K2H6PbO6 (R-3, #148), selenium on the oxygen site, site fraction 1/24; HSE06 hybrid DFT; unit-cell edge length a: 7.042 Å; c lattice constant: 12.51 Å; mean separation between the doped site and its nearest neighbour (NN): 2.092 Å; relative change in mean atomic volume: 6.763 %
CsCl-type RuSi (Pm-3m), Mn substituting for Ru, 1 in 16; r2SCAN meta-GGA; substitution energy E_sub: 0.77 eV
PbAt2 (P63mc, #186); SCAN; hole conductivity effective mass (directional harmonic mean): 0.517 m_e
Y2VO5 (C2/c), Ca substituting for V, 1 in 4; HSE06 hybrid DFT; computed energy separation between the highest filled and lowest empty states: 2.292 eV; total magnetization of the cell: 1 μ_B; maximum spin magnetic moment on a single atom: 0.933 μ_B
lanthanum aluminum germanide (La8Al2Ge) (C2/m, #12), (001) face, 13.4-Å-thick slab; DFT-LDA; electronic DOS in a window of about ±0.2 eV centered on the Fermi energy: 1.141 states/eV per atom
Ta5Fe (C2/m); r2SCAN+rVV10; electronic DOS in a window of about ±0.4 eV centered on the Fermi energy: 0.899 states/eV per atom; electron spin polarization in an energy window around EF: -1.57 %; maximum spin magnetic moment on a single atom: 1.631 μ_B
MgNi2Ga (P4/mmm); DFT-LDA (remark: doubtful: it includes the strain energy of another functional's geometry); E_f: -0.35 eV per atom
Y2Pt6P (R-3m), (0001) surface, 5.7 Å film; r2SCAN+SOC (remark: doubtful); electronic DOS in a window of about ±0.2 eV centered on the Fermi energy: 0.342 states/eV per atom
titanium gallium germanide (Ti4GaGe7) (C2, #5), neutral vacancy on the titanium sublattice (next to 10 Ge), cell size N_atoms = 48; HSE06 hybrid DFT; electronic DOS in a window of about ±0.4 eV centered on the Fermi energy: 0.268 states/eV per atom
Ni3In (P63/mmc), V substituting for In, 25% V; r2SCAN meta-GGA (remark: doubtful: the average over energy may be far from the value at the Fermi level itself, and can even change the other way); electronic DOS in a window of about ±0.4 eV centered on the Fermi energy: 0.995 states/eV per atom
titanium iron phosphide (TiFeP) (P-62m, #189), selenium on the phosphorus site (next to 3 Fe and 6 Ti), site fraction 1/9; r2SCAN+SOC; electronic DOS in a window of about ±0.4 eV centered on the Fermi energy: 0.669 states/eV per atom
α-arsenic telluride (C2/m, #12), vanadium on the tellurium site (site 1 of 3), x_V = 16.7%; DFT-LDA (remark: doubtful: the moment doesn't fit the electron count, so bands are partly filled on this k-mesh); total magnetization of the cell: 1.198 μ_B; maximum spin magnetic moment on a single atom: 1.108 μ_B
La2Pd3TiSn4 (C222), In substituting for Sn (site 2 of 3), 1 in 12; HSE06 hybrid DFT (remark: doubtful: it includes the strain energy of another functional's geometry); substitution energy E_sub: 0.11 eV
In4S5Br, freestanding sheet, intermediate pair; HSE06 hybrid DFT; computed widest DOS gap near the Fermi level EF: 2.131 eV; computed energy separation between the highest filled and lowest empty states: 0.198 eV
LaIrAuAl5 intermetallic (Imm2, #44); r2SCAN meta-GGA; average volume per atom: 18.9 A^3/atom
iron aluminum silicide (Fe3Al2Si3) (P-1, #2), zinc on the aluminum site (15-fold site), site fraction 1/8; HSE06 hybrid DFT; substitution energy E_sub: 1.18 eV
TiWNiCu intermetallic (P4mm, #99); HSE06 hybrid DFT (remark: doubtful); polycrystalline shear modulus in the Voigt-Reuss-Hill approximation: 74.26 GPa; E_Hill: 196.7 GPa; second-order elastic constant C11: 310.1 GPa; second-order elastic constant C12: 116.3 GPa; second-order elastic constant C13: 139.4 GPa; second-order elastic constant C33: 268.0 GPa
Mg3Y2Cu intermetallic (R-3m, #166), silver on the copper site, site fraction 1/4; MACE-MPA-0 (machine-learned potential); substitution energy E_sub: -0.49 eV
ordered Zr0.75Ti0.25Se2 (R-3m, #166); HISS; computed energy gap: 0.94 eV
strontium magnesium antimonide (Sr2MgSb2) (Cmc21, #36); DFT (PBEsol); E_f: -0.93 eV per atom
Mo (Im-3m), Pd substituting for Mo, 1 in 32; r2SCAN+SOC (remark: doubtful); electronic DOS in a window of about ±0.4 eV centered on the Fermi energy: 0.643 states/eV per atom
Hf3TiS3Se5 (Pm), sheet, 1 layer; HISS; CBM effective mass: 0.41 m_e
scandium gallium oxide (Sc3GaO) (Cmcm, #63), (110) face, 9.5-Å-thick slab; HISS; computed energy gap: 0.00 eV
TiWN2 (P3m1), neutral Ti-on-W antisite (site 1 of 2), 32-atom cell; HSE06 hybrid DFT; electronic DOS in a window of about ±0.4 eV centered on the Fermi energy: 0.419 states/eV per atom